Ga₂BaAs₂(010) in P2₁/c, 5.1 Å thick; PBE0@PBE; electron affinity (EA): 2.14 eV